Computed values

Q: What does r²SCAN give for the 24 In atoms in low-density amorphous InGaZnO4 (5.53 g/cm³) (undefected host, quenched structure no. 7) (remark: such values missed their lab check, which had only other elements; a learned potential made the glass)?
A: The average absolute nuclear quadrupole coupling constant C_Q of ¹¹⁵In across all sites is 219 MHz, the mean indium-115 quadrupolar coupling magnitude C_Q for the 15 atoms with 5 oxygen nearest neighbours is 234 MHz and the mean indium-115 quadrupolar coupling magnitude C_Q for the 8 atoms with 6 oxygen nearest neighbours is 179 MHz.

Q: What does r²SCAN with semicore states give for the 12 In atoms in amorphous indium-zinc oxide (1:5 In:Zn) (undefected host, quenched structure no. 1) (remark: such values missed their lab check, which had only other elements; a learned potential made the glass)?
A: The average absolute nuclear quadrupole coupling constant C_Q of ¹¹⁵In across all sites is 211 MHz, the mean indium-115 quadrupolar coupling magnitude C_Q for the 8 atoms with 5 oxygen nearest neighbours is 227 MHz and the mean indium-115 quadrupolar coupling magnitude C_Q for the 4 atoms with 6 oxygen nearest neighbours is 179 MHz.

Task: estimate the LAK on r²SCAN geometries result for the 36 In atoms in amorphous In-Ga-Zn oxide (In:Ga:Zn = 3:1:2) (defect-free, quenched sample 2) (remark: such values missed their lab check, which had only other elements; a learned potential made the glass).
Answer: average absolute nuclear quadrupole coupling constant C_Q of ¹¹⁵In across all sites 191 MHz, mean indium-115 quadrupolar coupling magnitude C_Q for the 17 atoms with 5 oxygen nearest neighbours 220 MHz and mean indium-115 quadrupolar coupling magnitude C_Q for the 18 atoms with 6 oxygen nearest neighbours 164 MHz

Q: What does LAK on r²SCAN geometries give for In2O3 (amorphous) (pristine structure) (remark: such values missed their lab check, which had only other elements; a learned potential made the glass)?
A: The ensemble average of the mean ¹¹⁵In C_Q magnitude over 4 quenched structures is 195 MHz, the ¹¹⁵In NMR quadrupolar coupling C_Q (mean absolute value, minimum over 4 melt-quench models) is 189 MHz, the ¹¹⁵In NMR quadrupolar coupling C_Q (mean absolute value, maximum over 4 melt-quench models) is 197 MHz and the scatter (1σ) of the mean size of the quadrupole coupling C_Q of ¹¹⁵In (over 4 quenched samples) is 4 MHz.

Task: estimate the LAK on r²SCAN geometries result for the 12 In atoms in amorphous mixed oxide of indium, gallium and zinc in the atomic proportions 1:1:4 (undefected host, quenched structure no. 3) (remark: such values missed their lab check, which had only other elements; a learned potential made the glass).
Answer: average absolute nuclear quadrupole coupling constant C_Q of ¹¹⁵In across all sites 213 MHz, mean indium-115 quadrupolar coupling magnitude C_Q for the 8 atoms with 5 oxygen nearest neighbours 196 MHz and mean indium-115 quadrupolar coupling magnitude C_Q for the 4 atoms with 6 oxygen nearest neighbours 245 MHz

Q: What does HSE06 on r²SCAN geometries give for the 12 In atoms in amorphous mixed oxide of indium, gallium and zinc in the atomic proportions 1:3:2 (undefected host, quenched structure no. 5) (remark: such values missed their lab check, which had only other elements; a learned potential made the glass)?
A: The average absolute nuclear quadrupole coupling constant C_Q of ¹¹⁵In across all sites is 206 MHz, the mean indium-115 quadrupolar coupling magnitude C_Q for the 7 atoms with 5 oxygen nearest neighbours is 227 MHz and the mean indium-115 quadrupolar coupling magnitude C_Q for the 5 atoms with 6 oxygen nearest neighbours is 176 MHz.

Task: estimate the r²SCAN result for an amorphous mixed oxide of indium, gallium and zinc in the atomic proportions 4:1:1 (pristine structure) (remark: such values missed their lab check, which had only other elements; a learned potential made the glass).
Answer: ensemble average of the mean ¹¹⁵In C_Q magnitude over 4 quenched structures 198 MHz, ¹¹⁵In NMR quadrupolar coupling C_Q (mean absolute value, minimum over 4 melt-quench models) 195 MHz, ¹¹⁵In NMR quadrupolar coupling C_Q (mean absolute value, maximum over 4 melt-quench models) 208 MHz and scatter (1σ) of the mean size of the quadrupole coupling C_Q of ¹¹⁵In (over 4 quenched samples) 6 MHz

Task: estimate the HSE06 on r²SCAN geometries result for the 36 In atoms in amorphous mixed oxide of indium, gallium and zinc in the atomic proportions 3:2:1 (undefected host, quenched structure no. 1) (remark: such values missed their lab check, which had only other elements; a learned potential made the glass).
Answer: average absolute nuclear quadrupole coupling constant C_Q of ¹¹⁵In across all sites 219 MHz, mean indium-115 quadrupolar coupling magnitude C_Q for the 17 atoms with 5 oxygen nearest neighbours 249 MHz and mean indium-115 quadrupolar coupling magnitude C_Q for the 19 atoms with 6 oxygen nearest neighbours 193 MHz

Q: What does LAK on r²SCAN geometries give for the 36 In atoms in amorphous indium-gallium oxide (1:1 In:Ga) (undefected host, quenched structure no. 2) (remark: such values missed their lab check, which had only other elements; a learned potential made the glass)?
A: The average absolute nuclear quadrupole coupling constant C_Q of ¹¹⁵In across all sites is 217 MHz, the mean indium-115 quadrupolar coupling magnitude C_Q for the 13 atoms with 5 oxygen nearest neighbours is 216 MHz and the mean indium-115 quadrupolar coupling magnitude C_Q for the 23 atoms with 6 oxygen nearest neighbours is 217 MHz.

Q: What does HSE06 on r²SCAN geometries give for the 60 In atoms in amorphous mixed oxide of indium, gallium and zinc in the atomic proportions 10:1:1 (undefected host, quenched structure no. 1) (remark: such values missed their lab check, which had only other elements; a learned potential made the glass)?
A: The average absolute nuclear quadrupole coupling constant C_Q of ¹¹⁵In across all sites is 201 MHz, the mean indium-115 quadrupolar coupling magnitude C_Q for the 30 atoms with 5 oxygen nearest neighbours is 210 MHz and the mean indium-115 quadrupolar coupling magnitude C_Q for the 29 atoms with 6 oxygen nearest neighbours is 185 MHz.

Task: estimate the r²SCAN with semicore states result for the 32 In atoms in amorphous mixed oxide of indium, gallium and zinc in the atomic proportions 4:2:3 (undefected host, quenched structure no. 1) (remark: such values missed their lab check, which had only other elements; a learned potential made the glass).
Answer: average absolute nuclear quadrupole coupling constant C_Q of ¹¹⁵In across all sites 212 MHz, mean indium-115 quadrupolar coupling magnitude C_Q for the 14 atoms with 5 oxygen nearest neighbours 217 MHz and mean indium-115 quadrupolar coupling magnitude C_Q for the 17 atoms with 6 oxygen nearest neighbours 197 MHz

Task: estimate the LAK on r²SCAN geometries result for the 18 In atoms in amorphous mixed oxide of indium, gallium and zinc in the atomic proportions 1:1:2 (undefected host, quenched structure no. 4) (remark: such values missed their lab check, which had only other elements; a learned potential made the glass).
Answer: average absolute nuclear quadrupole coupling constant C_Q of ¹¹⁵In across all sites 199 MHz, mean indium-115 quadrupolar coupling magnitude C_Q for the 7 atoms with 5 oxygen nearest neighbours 238 MHz and mean indium-115 quadrupolar coupling magnitude C_Q for the 9 atoms with 6 oxygen nearest neighbours 172 MHz